DFT results

Task: estimate the transition-state theory on r²SCAN+rVV10 result for the reaction Hf(NMe2)4 → Hf(NMe2)3* + NMe2* (Hf(NMe2)4 = tetrakis(dimethylamido)hafnium) at a full inhibitor layer of pentanenitrile (bound by BuCN → C5H8N* + ½ H2; 2.7 per nm²) on bare W(110) (1.48 nm² cell, gas at 10 Pa) (remark: not checked against measurements; with estimated vibrations).
Answer: log10 of the prefactor of the reaction from the adsorbed state in s⁻¹ (250 °C) 8.2 and log10 of the rate constant of the reaction from the adsorbed state in s⁻¹ (250 °C) -8.1

Q: What does transition-state theory on r²SCAN+rVV10 give for the reaction [C4H10Si]H* + MoO2Cl2 → [C4H10Si]MoO2Cl* + HCl at a full inhibitor layer of butylsilane (bound by SiH3(nBu) → SiC4H11* + ½ H2; 5.6 per nm²), less one molecule per cell, on bare TiN(100) (1.78 nm² cell, gas at 10 Pa) (remark: not checked against measurements; from a constrained structure, not a true saddle; the rate leaves out the wait in a deeper state, so may be far too fast; the reference layer relaxed to a lower form; the top may be a constrained point on the way into the layer; with estimated vibrations)?
A: The log10 of the prefactor of the reaction from the adsorbed state in s⁻¹ (400 °C) is 12.2.